Computed values

1. Ag2ZnGa2S5 [Cm], (001) plane strained biaxially by -1.5%: WC hole mass (harmonic mean over directions) 0.752 m_e